{"formula": "Ba2Sr3Al5Sn", "sg": "P-6m2", "xc": "r²SCAN", "reflectivity (450 nm) [%]": 52, "reflectivity (550 nm) [%]": 50, "reflectivity (633 nm) [%]": 55, "reflectivity (650 nm) [%]": 55}
{"formula": "Ba2In2Ga", "sg": "C2/m", "xc": "r²SCAN", "reflectivity (450 nm) [%]": 45, "reflectivity (550 nm) [%]": 42, "reflectivity (633 nm) [%]": 46, "reflectivity (650 nm) [%]": 47}
{"formula": "Lu3SnC", "sg": "Pm-3m", "xc": "r²SCAN", "reflectivity (450 nm) [%]": 40, "reflectivity (550 nm) [%]": 47, "reflectivity (633 nm) [%]": 44, "reflectivity (650 nm) [%]": 44}
{"formula": "Bi2Ge3S6", "sg": "R3m", "xc": "r2SCAN+rVV10", "reflectivity (450 nm) [%]": 46, "reflectivity (550 nm) [%]": 46, "reflectivity (633 nm) [%]": 45, "reflectivity (650 nm) [%]": 45}
{"formula": "SrAuZn3", "sg": "I4mm", "xc": "r²SCAN", "reflectivity (450 nm) [%]": 68, "reflectivity (550 nm) [%]": 73, "reflectivity (633 nm) [%]": 77, "reflectivity (650 nm) [%]": 78}
{"formula": "Sc3PdGa3Ge2", "sg": "P-62m", "xc": "r²SCAN", "reflectivity (450 nm) [%]": 55, "reflectivity (550 nm) [%]": 52, "reflectivity (633 nm) [%]": 52, "reflectivity (650 nm) [%]": 51}
{"formula": "Sr4Pd2In3", "sg": "C2/m", "xc": "r²SCAN", "reflectivity (450 nm) [%]": 47, "reflectivity (550 nm) [%]": 62, "reflectivity (633 nm) [%]": 67, "reflectivity (650 nm) [%]": 67}
{"formula": "Sr2Rh3As4", "sg": "P4mm", "xc": "r²SCAN", "reflectivity (450 nm) [%]": 43, "reflectivity (550 nm) [%]": 48, "reflectivity (633 nm) [%]": 52, "reflectivity (650 nm) [%]": 53}
{"formula": "La2NiCu3", "sg": "Pmm2", "xc": "r²SCAN", "reflectivity (450 nm) [%]": 51, "reflectivity (550 nm) [%]": 55, "reflectivity (633 nm) [%]": 59, "reflectivity (650 nm) [%]": 60}
{"formula": "La2Ni4AsP3", "sg": "P-4m2", "xc": "r²SCAN", "reflectivity (450 nm) [%]": 45, "reflectivity (550 nm) [%]": 44, "reflectivity (633 nm) [%]": 46, "reflectivity (650 nm) [%]": 47}
{"formula": "Sr2Mg3Zn2", "sg": "C2/m", "xc": "r²SCAN", "reflectivity (450 nm) [%]": 65, "reflectivity (550 nm) [%]": 68, "reflectivity (633 nm) [%]": 71, "reflectivity (650 nm) [%]": 72}
{"formula": "CrRh3S4", "sg": "P-43m", "xc": "r²SCAN", "reflectivity (450 nm) [%]": 47, "reflectivity (550 nm) [%]": 56, "reflectivity (633 nm) [%]": 49, "reflectivity (650 nm) [%]": 47}
{"formula": "MgSn", "sg": "Amm2", "xc": "r²SCAN", "reflectivity (450 nm) [%]": 75, "reflectivity (550 nm) [%]": 78, "reflectivity (633 nm) [%]": 83, "reflectivity (650 nm) [%]": 84}
{"formula": "CaCu2AgAl2", "sg": "Cmmm", "xc": "r²SCAN", "reflectivity (450 nm) [%]": 49, "reflectivity (550 nm) [%]": 60, "reflectivity (633 nm) [%]": 62, "reflectivity (650 nm) [%]": 63}
{"formula": "Fe5Co3", "sg": "R-3m", "xc": "r²SCAN", "reflectivity (450 nm) [%]": 52, "reflectivity (550 nm) [%]": 54, "reflectivity (633 nm) [%]": 55, "reflectivity (650 nm) [%]": 55}
{"formula": "Mo4Mn3", "sg": "P6/mmm", "xc": "r²SCAN", "reflectivity (450 nm) [%]": 57, "reflectivity (550 nm) [%]": 60, "reflectivity (633 nm) [%]": 63, "reflectivity (650 nm) [%]": 63}
{"formula": "Sc6GeAs2Te3", "sg": "C2/m", "xc": "r²SCAN", "reflectivity (450 nm) [%]": 35, "reflectivity (550 nm) [%]": 36, "reflectivity (633 nm) [%]": 38, "reflectivity (650 nm) [%]": 38}
{"formula": "Mn2Ni4Zn3", "sg": "P-3m1", "xc": "r²SCAN", "reflectivity (450 nm) [%]": 46, "reflectivity (550 nm) [%]": 51, "reflectivity (633 nm) [%]": 55, "reflectivity (650 nm) [%]": 54}
{"formula": "MgPd14Al", "sg": "P4/mmm", "xc": "r²SCAN", "reflectivity (450 nm) [%]": 61, "reflectivity (550 nm) [%]": 66, "reflectivity (633 nm) [%]": 69, "reflectivity (650 nm) [%]": 69}
{"formula": "Cu2AgAu", "sg": "Fm-3m", "xc": "r²SCAN", "reflectivity (450 nm) [%]": 58, "reflectivity (550 nm) [%]": 71, "reflectivity (633 nm) [%]": 81, "reflectivity (650 nm) [%]": 84}
{"formula": "LaRh2Sn", "sg": "Pmmn", "xc": "r²SCAN", "reflectivity (450 nm) [%]": 49, "reflectivity (550 nm) [%]": 51, "reflectivity (633 nm) [%]": 56, "reflectivity (650 nm) [%]": 57}
{"formula": "InAl", "sg": "P21/m", "xc": "r²SCAN", "reflectivity (450 nm) [%]": 93, "reflectivity (550 nm) [%]": 91, "reflectivity (633 nm) [%]": 91, "reflectivity (650 nm) [%]": 90}
{"formula": "TiGeAs", "sg": "P4/nmm", "xc": "r²SCAN", "reflectivity (450 nm) [%]": 56, "reflectivity (550 nm) [%]": 50, "reflectivity (633 nm) [%]": 48, "reflectivity (650 nm) [%]": 48}
{"formula": "Pd7GeAs2", "sg": "I4/mmm", "xc": "r²SCAN", "reflectivity (450 nm) [%]": 51, "reflectivity (550 nm) [%]": 60, "reflectivity (633 nm) [%]": 63, "reflectivity (650 nm) [%]": 63}